Calculated properties

## Heusler Cu2TiIn (Fm-3m, no. 225), (331) surface plane
r2SCAN results
surface energy: 1.6 J/m2

## SrBi2O6 (P-31m), (2-1-11) surface
r²SCAN+rVV10 results
surface energy: 1.0 J/m2

## NaCuS2 (P2_1/c, no. 14), (102) surface plane
r²SCAN+rVV10 results
remark: may be polar
surface energy: 0.5 J/m2

## EuIr2Si2 (I4/mmm, no. 139), (001) surface plane
r2SCAN results
surface energy: 1.4 J/m2

## AgCuGa2Te2Se2 (C2, no. 5), (110) surface plane
r²SCAN+rVV10 results
surface energy: 0.4 J/m2

## Ni4Au2Si7 (C2/m, no. 12), (40-1) surface plane, spin-restricted
r2SCAN results
surface energy: 1.4 J/m2

## Li5TiAs3 (C2/c, no. 15), (100) surface plane
r2SCAN results
surface energy: 0.4 J/m2

## Ga2SnGeS6 (Fdd2, no. 43), (111) surface plane
r²SCAN+rVV10 results
remark: may be polar
surface energy: 0.5 J/m2

## NaPt3O6 (Cmmm, no. 65), (021) surface plane
r2SCAN results
surface energy: 1.2 J/m2

## BaAl2SiS6 (P1, no. 1), (010) surface plane
r2SCAN results
surface energy: 0.5 J/m2

## FePd5 (Cmmm, no. 65), (010) surface plane
r2SCAN results
surface energy: 1.6 J/m2

## dimer-phase Cs3Sb2I9, (10-10) surface plane
r2SCAN results
surface energy: 0.1 J/m2